In the lab, VO2 (P21/c) shows a work function of 4.81 eV. PBEsol predicts that the (100) surface of rutile vanadium dioxide [P42/mnm, #136] (11.4 Å thick) (remark: doubtful) has a work function of 5.8 eV.

revPBE gives the (001) surface of FeB-type HfSi [Pnma] (13.1 Å film) a work function of 3.9 eV.

r2SCAN gives the (001) surface of dicalcium stannide (Ca2Sn) [Pnma, #62] (9.6 Å thick) a work function of 3.1 eV.

PBEsol gives the (110) surface of Al4 Li9 [P-1, #2] (8.7 Å thick) a work function of 3.6 eV.

r2SCAN predicts that the (10-11) surface of Ge1 Sb2 Se2 Te2 [R-3m, #166] (7.1 Å thick) has a work function of 4.7 eV.

PBEsol gives the (110) surface of L10-ordered MnGa (11.5 Å thick) a work function of 4.5 eV.

When PtSi (Pnma) is measured, the work function is 4.97 eV. optB88-vdW predicts that the (100) surface of orthorhombic platinum silicide [Pnma, #62] (13.9 Å thick) has a work function of 5.1 eV.

HSE06 gives the (100) surface of Nb1 P2 Ta1 [Imm2, #44] (8.3 Å thick) a work function of 4.8 eV.